Compound & Space group & Case & Theory & Remark & Result \\
\hline
indium gallium zinc oxide & P2/m & N$_\text{O}$-N$_\text{O}$ pair, Ga and Zn ordered in rows, charge +1, Ci but nearly C2h symmetry, local vibrational mode: the 3rd highest of 3 found about its light atoms & r2SCAN meta-GGA & the defect has a further local mode, which wasn't calculated & kinetic energy distribution (KED) fraction for one of the two N atoms in the defect 0.40; fraction of the mode's kinetic energy on the other of the two defect N atoms 0.39; fraction of the mode's kinetic energy on a Ga atom 1.85 Å from the defect's N atom (larger fraction of 2 such atoms) 0.04; kinetic energy fraction of the mode localized on the smaller contributor of the 2 Ga neighbors at 1.85 Å from the defect N 0.04 \\
α-cristobalite SiO$_2$(101) slab with single (Q3) silanols at a coverage of 4.9 nm⁻² & - & C atom (in C4H15HfN2O3Si; bonded to 3 H and N; C-N 1.45 Å) of the adsorbed product of the step Hf-O-H* + SiH(NMe2)3 → Hf-O-SiH(NMe2)2* + HNMe2 (earlier: HfCl4 binds at O-H and loses Cl as HCl, then H2O replaces the grafted group's Cl with OH, releasing HCl (three times)), coverage 0.61 per nm² & PBEsol ΔSCF on r²SCAN+rVV10 geometries & its lab check passed, but had no case like this; the product may have lower forms & C 1s XPS binding energy referred to the vacuum level of the surface before adsorption and calibrated to a single measured peak 290.93 eV \\
M-phase (P21/c) HfO$_2$ (110) film with 8 layers of metal ions and vacuum on both sides & - & with 1 × (O added as a peroxide) on each face per 38 Å² cell & one-shot HSE06 on r²SCAN+rVV10 orbitals and geometries & not checked against measurements & E$_{surf}$ (mean of both faces, relative to the crystal and free O2 at 0 K) 1.67 J m⁻²; E$_{form}$ from bulk monoclinic P21/c and free molecular O$_2$ at 0 K 494.0 meV per cation; reaction energy per O added to the bare film as a peroxide from O$_2$ (negative if favourable) 0.370 eV; IE shift vs. bare film (from bulk E$_v$, avg. of both faces) 0.43 eV \\